Calculated properties

Crystal  Space group  Case  Theory  Remark  Theoretical largest energy gap near the Fermi level [eV]  Theoretical energy of the lowest unoccupied state relative to the highest occupied state [eV]
LaAl$_{3}$O$_{6}$  C2/c  Hf substitutional on La, 1 in 4  GGA-PBEsol  doubtful: the moment doesn't fit the electron count, so bands are partly filled on this k-mesh  3.653  0.000
H$_{2}$ZnSO$_{5}$  C2/c  -  HSE06  -  6.623  6.623